{"compound": "pristine Ru(0001) against a methylated amorphous SiO₂ model of SiOCH bearing 2.8 Si-CH₃ and 1.4 OH groups per nm²", "system": "initial uptake of tricarbonyl(trimethylenemethane)ruthenium after the inhibitor 1,3-dimethylimidazol-2-ylidene (100 Pa; a layer with a one-molecule gap in each cell wherever it stays), p_precursor = 10 Pa", "method": "transition-state theory on r²SCAN+rVV10 (no better than guessing on published processes)", "remark": "this method missed its lab check on sticking probabilities; first steps on ideal surfaces, not a film's selectivity; one patch of a glass that a learned potential made; the slab may have a lower form; this approach missed its lab check on selectivity; uptake on Ru(0001) is rough; uptake on SiOCH may be too low", "orders of magnitude by which uptake on Ru(0001) is faster than on SiOCH at 150 °C": 6.1}